[harmonic transition-state theory on r2SCAN+rVV10//rev-vdW-DF2] *SiHCl → *SiCl + *H on NiSi2(111) (Si-terminated) (remark: the same calculation in rev-vdW-DF2 missed its lab check on barriers): log10 of the forward rate constant in s⁻¹ (200 °C) = 9.9, log10 of the forward rate constant in s⁻¹ (300 °C) = 10.5, log10 of the forward rate constant in s⁻¹ (400 °C) = 10.9, log10 of the backward rate constant in s⁻¹ (300 °C, per site at unit coverages) = 9.7